Simulation summary

Crystal, Case, Method, Remark, Fermi contact term for ¹¹⁵In [MHz], Principal value of A(¹¹⁵In) with the smallest magnitude [MHz], Principal value of A(¹¹⁵In) with the second-largest magnitude [MHz], Principal ¹¹⁵In hyperfine coupling constant of greatest magnitude [MHz]
amorphous InGaZnO_x (In/Ga/Zn molar ratio 1/2/1), "In atom (neighbours O at 2.05, 2.10, 2.13, 2.16, 2.28 and 2.51 Å; nearest metal Ga at 2.81 Å; 4.12 Å from the defect) at interstitial H (charge 0; as unbonded H; nearest metals Zn at 2.3 Å, Ga at 2.5 Å, Zn at 2.7 Å, Ga at 2.7 Å and In at 2.7 Å)", HSE06 on r2SCAN geometries, a learned potential made the glass; this method's Ga and In couplings were 30 to 70% too small in two measured radicals; the isotropic part lacks core polarization; this form is never the stable one in HSE06, 122, 114, 114, 139
amorphous InGaZnO4, "In atom (neighbours O at 2.15, 2.17, 2.27 and 2.37 Å; nearest metal Zn at 2.95 Å; 2.23 Å from the defect) with the most spin in its sphere at an O vacancy holding one H (charge 0; as H on metal; the missing O was bonded to 2 In, 1 Ga and 1 Zn; nearest metals Ga at 2.1 Å, In at 2.2 Å, Zn at 2.3 Å, In at 2.3 Å and Zn at 3.3 Å)", LAK on r2SCAN geometries, not checked against measurements; a learned potential made the glass; the structure isn't a minimum in HSE06; it may ionize in a larger cell; the isotropic part lacks core polarization; this form is never the stable one in HSE06, 6909, 6822, 6824, 7082
amorphous In-Ga-O with In:Ga = 1:1, "In atom (neighbours O at 2.03, 2.08, 2.09, 2.20 and 2.30 Å; nearest metal Ga at 3.22 Å; 5.12 Å from the defect) at an O vacancy (charge +1; the missing O was bonded to 3 Ga; nearest metals Ga at 1.8 Å, Ga at 2.0 Å, Ga at 2.5 Å, In at 3.4 Å and Ga at 3.9 Å)", LAK on r2SCAN geometries, not checked against measurements; a learned potential made the glass; it may ionize in a larger cell; the isotropic part lacks core polarization; this form is never the stable one in HSE06, 235, 231, 232, 243
amorphous In-Ga-Zn oxide (In:Ga:Zn = 2:3:1), "In atom (neighbours O at 2.08, 2.08, 2.20, 2.23, 2.29 and 2.50 Å; nearest metal Ga at 3.03 Å; 3.99 Å from the defect) at interstitial H (charge 0; as H on metal; nearest metals Zn at 1.8 Å, Ga at 2.2 Å, In at 2.5 Å, Ga at 3.2 Å and Ga at 3.4 Å)", r2SCAN, a learned potential made the glass; the structure isn't a minimum in HSE06; this method's Ga and In couplings were 30 to 70% too small in two measured radicals; the isotropic part lacks core polarization; this form is never the stable one in HSE06, -39.6, -30.1, -43.8, -44.8
amorphous In-Ga-O with In:Ga = 3:1, "In atom (neighbours O at 2.10, 2.13, 2.16, 2.26, 2.27 and 2.29 Å; nearest metal In at 3.13 Å; 4.31 Å from the defect) at an O vacancy (charge +1; the missing O was bonded to 1 In and 2 Ga; nearest metals Ga at 1.7 Å, In at 2.1 Å, Ga at 2.1 Å, Ga at 3.2 Å and In at 3.2 Å)", LAK on r2SCAN geometries, not checked against measurements; a learned potential made the glass; the isotropic part lacks core polarization; this form is never the stable one in HSE06, 84.0, 80.0, 80.0, 91.0
amorphous In-Ga-Zn oxide (In:Ga:Zn = 3:1:1), "In atom (neighbours O at 2.10, 2.13, 2.18, 2.18 and 2.21 Å; nearest metal Ga at 3.00 Å; 2.24 Å from the defect) at an O vacancy (charge +1; the missing O was bonded to 4 In; nearest metals In at 2.1 Å, In at 2.2 Å, In at 2.6 Å, In at 2.6 Å and In at 3.7 Å)", HSE06 on r2SCAN geometries, not checked against measurements; a learned potential made the glass; it may ionize in a larger cell; this method's Ga and In couplings were 30 to 70% too small in two measured radicals; the isotropic part lacks core polarization; this form is never the stable one in HSE06, 894, 867, 868, 947
amorphous In-Ga-Zn oxide (In:Ga:Zn = 1:3:2), "In atom (neighbours O at 2.05, 2.19, 2.20, 2.20, 2.29 and 2.31 Å; nearest metal Zn at 2.96 Å; 3.79 Å from the defect) at an O vacancy (charge +1; the missing O was bonded to 2 Ga and 2 Zn; nearest metals Zn at 1.6 Å, Ga at 1.8 Å, Ga at 2.3 Å, Zn at 2.4 Å and Ga at 3.4 Å)", r2SCAN, not checked against measurements; a learned potential made the glass; this method's Ga and In couplings were 30 to 70% too small in two measured radicals; the isotropic part lacks core polarization; this form is never the stable one in HSE06, 53.5, 52.8, 52.8, 54.9
amorphous InGaZnO_x (In/Ga/Zn molar ratio 2/1/1), "In atom (neighbours O at 2.14, 2.16, 2.19 and 2.20 Å; H at 1.95 Å; nearest metal Zn at 2.86 Å; 1.84 Å from the defect) with the most spin in its sphere at an O vacancy holding one H (charge 0; as H on metal; the missing O was bonded to 3 In and 1 Zn; nearest metals In at 1.8 Å, Zn at 2.1 Å, In at 2.2 Å, In at 2.4 Å and Ga at 3.3 Å)", r2SCAN, not checked against measurements; a learned potential made the glass; it may ionize in a larger cell; this method's Ga and In couplings were 30 to 70% too small in two measured radicals; the isotropic part lacks core polarization; this form is never the stable one in HSE06, 1586, 1511, 1516, 1729
amorphous In-Zn-O with In:Zn = 1:2, "In atom (neighbours O at 2.12, 2.14, 2.18, 2.23, 2.31 and 2.32 Å; nearest metal Zn at 3.00 Å; 4.84 Å from the defect) at an O vacancy (charge +1; the missing O was bonded to 2 In and 2 Zn; nearest metals In at 2.0 Å, Zn at 2.3 Å, Zn at 2.5 Å, In at 2.7 Å and Zn at 3.2 Å)", LAK on r2SCAN geometries, not checked against measurements; a learned potential made the glass; it may ionize in a larger cell; the isotropic part lacks core polarization; this form is never the stable one in HSE06, 55.5, 54.2, 54.6, 57.7
amorphous InGaZnO_x (In/Ga/Zn molar ratio 3/2/1), "In atom (neighbours O at 2.11, 2.16, 2.17, 2.18 and 2.21 Å; H at 2.00 Å; nearest metal Ga at 3.06 Å; 1.97 Å from the defect) at an O vacancy holding one H (charge 0; as H on metal; the missing O was bonded to 2 In and 1 Ga; nearest metals Ga at 1.9 Å, In at 2.0 Å, In at 2.3 Å, Ga at 3.3 Å and Zn at 3.4 Å)", LAK on r2SCAN geometries, not checked against measurements; a learned potential made the glass; it may ionize in a larger cell; the isotropic part lacks core polarization; this form is never the stable one in HSE06, 207, 192, 193, 235
amorphous In-Zn-O with In:Zn = 2:1, "In atom (neighbours O at 2.10, 2.14, 2.20, 2.23 and 2.25 Å; nearest metal In at 3.07 Å; 3.64 Å from the defect) at interstitial H (charge 0; as H on metal; nearest metals Zn at 1.7 Å, Zn at 2.4 Å, In at 2.8 Å, In at 3.1 Å and Zn at 3.2 Å)", HSE06 on r2SCAN geometries, a learned potential made the glass; the structure isn't a minimum in HSE06; this method's Ga and In couplings were 30 to 70% too small in two measured radicals; the isotropic part lacks core polarization; this form is never the stable one in HSE06, -28.3, -26.0, -29.0, -29.8
amorphous InGaZnO_x (In/Ga/Zn molar ratio 3/1/2), "In atom (neighbours O at 2.09, 2.09, 2.15, 2.19 and 2.26 Å; nearest metal Zn at 2.96 Å; 4.9 Å from the defect) at an O vacancy (charge +1; the missing O was bonded to 2 In, 1 Ga and 1 Zn; nearest metals Ga at 1.8 Å, In at 2.2 Å, In at 2.6 Å, Zn at 2.7 Å and Ga at 3.7 Å)", HSE06 on r2SCAN geometries, not checked against measurements; a learned potential made the glass; it may ionize in a larger cell; this method's Ga and In couplings were 30 to 70% too small in two measured radicals; the isotropic part lacks core polarization; this form is never the stable one in HSE06, 43.0, 42.3, 42.4, 44.4
amorphous In-Zn oxide (In:Zn = 1:1), "In atom (neighbours O at 2.04, 2.07, 2.30 and 2.43 Å; nearest metal Zn at 2.80 Å; 1.98 Å from the defect) with the most spin in its sphere at an O vacancy (charge +1; the missing O was bonded to 1 In and 2 Zn; nearest metals Zn at 1.8 Å, In at 2.0 Å, Zn at 2.3 Å, Zn at 3.4 Å and Zn at 3.5 Å)", r2SCAN, not checked against measurements; a learned potential made the glass; this method's Ga and In couplings were 30 to 70% too small in two measured radicals; the isotropic part lacks core polarization; this form is never the stable one in HSE06, 3061, 2970, 2976, 3237
amorphous In-Ga-O with In:Ga = 1:5, "In atom (neighbours O at 2.08, 2.08, 2.17, 2.22 and 2.29 Å; H at 2.38 Å; nearest metal Ga at 3.06 Å; 2.38 Å from the defect) at an O vacancy holding two H (charge +1; as H2; the missing O was bonded to 1 In and 2 Ga; nearest metals Ga at 1.9 Å, Ga at 2.2 Å, In at 2.4 Å, Ga at 3.3 Å and Ga at 3.6 Å)", r2SCAN, not checked against measurements; a learned potential made the glass; this method's Ga and In couplings were 30 to 70% too small in two measured radicals; the isotropic part lacks core polarization; this form is never the stable one in HSE06, 226, 212, 214, 253
amorphous In-Zn-O with In:Zn = 1:3, "In atom (neighbours O at 2.07, 2.11, 2.11, 2.14 and 2.44 Å; nearest metal Zn at 2.93 Å; 4.7 Å from the defect) at an O vacancy (charge +1; the missing O was bonded to 2 In and 1 Zn; nearest metals Zn at 1.8 Å, In at 2.2 Å, In at 2.3 Å, Zn at 3.2 Å and Zn at 3.3 Å)", LAK on r2SCAN geometries, not checked against measurements; a learned potential made the glass; it may ionize in a larger cell; the isotropic part lacks core polarization; this form is never the stable one in HSE06, 173, 169, 169, 181
amorphous InGaZnO_x (In/Ga/Zn molar ratio 4/1/1), "In atom (neighbours O at 2.02, 2.12, 2.25 and 2.43 Å; H at 1.80 Å; nearest metal In at 3.27 Å; 1.8 Å from the defect) at an O vacancy holding one H (charge 0; as H on metal; the missing O was bonded to 3 In and 1 Ga; nearest metals In at 2.1 Å, In at 2.4 Å, Ga at 2.6 Å, In at 3.0 Å and In at 3.0 Å)", HSE06 on r2SCAN geometries, not checked against measurements; a learned potential made the glass; this method's Ga and In couplings were 30 to 70% too small in two measured radicals; the isotropic part lacks core polarization; this form is never the stable one in HSE06, 128, 121, 121, 141
amorphous InGaZnO_x (In/Ga/Zn molar ratio 5/1/6), "In atom (neighbours O at 2.08, 2.10, 2.12, 2.17 and 2.18 Å; nearest metal In at 3.09 Å; 4.69 Å from the defect) at an O vacancy (charge +1; the missing O was bonded to 4 Zn; nearest metals Zn at 1.8 Å, Zn at 1.8 Å, Zn at 1.9 Å, Zn at 2.1 Å and Ga at 3.4 Å)", LAK on r2SCAN geometries, not checked against measurements; a learned potential made the glass; it may ionize in a larger cell; the isotropic part lacks core polarization; this form is never the stable one in HSE06, 99.0, 95.0, 95.0, 105